Calculated properties

With r2SCAN+U, we obtain for CrPtSbO₆ in P4₂nm a hydrostatic pressure coefficient of the energy gap of 19.8 meV/GPa, a calculated slope of E_g versus the natural logarithm of volume of -4.60 eV, a calculated change in the smallest direct energy gap per unit volumetric strain of -4.60 eV, a volume scaling exponent of the magnetic moment of 0.16 and an incompressibility K of 233 GPa.
With r²SCAN, we obtain for fluornatrocoulsellite (AlMg₃CaNa₃F₁₄) a hydrostatic pressure coefficient of the energy gap of 62.2 meV/GPa, a calculated slope of E_g versus the natural logarithm of volume of -4.89 eV, a calculated change in the smallest direct energy gap per unit volumetric strain of -4.89 eV and an incompressibility K of 78.6 GPa.
With r²SCAN, we obtain for MgAg₂SiS₄ in I-42m a hydrostatic pressure coefficient of the energy gap of 53.4 meV/GPa, a calculated slope of E_g versus the natural logarithm of volume of -3.42 eV, a calculated change in the smallest direct energy gap per unit volumetric strain of -2.95 eV and an incompressibility K of 64.1 GPa.
With r2SCAN+U, we obtain for WOF₃ in P2₁2₁2₁ a hydrostatic pressure coefficient of the energy gap of -64.8 meV/GPa, a calculated slope of E_g versus the natural logarithm of volume of 2.19 eV, a calculated change in the smallest direct energy gap per unit volumetric strain of 2.19 eV, a volume scaling exponent of the magnetic moment of -0.06 and an incompressibility K of 33.8 GPa.
Calculations on TlNa₃O₂ in Pnma with r²SCAN yield a hydrostatic pressure coefficient of the energy gap of 27.1 meV/GPa, a calculated slope of E_g versus the natural logarithm of volume of -1.14 eV, a calculated change in the smallest direct energy gap per unit volumetric strain of -1.47 eV and an incompressibility K of 42.2 GPa.
Calculations on La2MgRhO6 in P21/c with r²SCAN yield a hydrostatic pressure coefficient of the energy gap of -8.7 meV/GPa, a calculated slope of E_g versus the natural logarithm of volume of 1.35 eV, a calculated change in the smallest direct energy gap per unit volumetric strain of 0.92 eV, a volume scaling exponent of the magnetic moment of 0.15 and an incompressibility K of 155 GPa.
Calculations on C₁₄H₁₃NO₄ in Pc with r2SCAN+rVV10 yield a hydrostatic pressure coefficient of the energy gap of -134 meV/GPa, a calculated slope of E_g versus the natural logarithm of volume of 1.68 eV and an incompressibility K of 12.5 GPa.
Calculations on SrGeSeO₆ in P312 with r²SCAN yield a hydrostatic pressure coefficient of the energy gap of 48.4 meV/GPa, a calculated slope of E_g versus the natural logarithm of volume of -5.47 eV, a calculated change in the smallest direct energy gap per unit volumetric strain of -5.77 eV and an incompressibility K of 113 GPa.
Calculations on Li2In2GeS6 in Cc with r²SCAN yield a hydrostatic pressure coefficient of the energy gap of -43.4 meV/GPa, a calculated slope of E_g versus the natural logarithm of volume of 1.25 eV, a calculated change in the smallest direct energy gap per unit volumetric strain of 1.25 eV and an incompressibility K of 28.7 GPa.
Calculations on BaNbB₂O₆ in R-3 with r²SCAN yield a hydrostatic pressure coefficient of the energy gap of -9.9 meV/GPa, a calculated slope of E_g versus the natural logarithm of volume of 0.81 eV, a calculated change in the smallest direct energy gap per unit volumetric strain of 0.26 eV, a volume scaling exponent of the magnetic moment of 0.27 and an incompressibility K of 81.3 GPa.
With r2SCAN+rVV10, we obtain for niobium oxytribromide in P-42₁m a hydrostatic pressure coefficient of the energy gap of -23.6 meV/GPa, a calculated slope of E_g versus the natural logarithm of volume of 0.37 eV, a calculated change in the smallest direct energy gap per unit volumetric strain of 0.37 eV and an incompressibility K of 15.8 GPa.
Calculations on alpha-Hg₃K₂Ge₂S₈ with r2SCAN+rVV10 yield a hydrostatic pressure coefficient of the energy gap of -109 meV/GPa, a calculated slope of E_g versus the natural logarithm of volume of 2.54 eV, a calculated change in the smallest direct energy gap per unit volumetric strain of 3.41 eV and an incompressibility K of 23.2 GPa.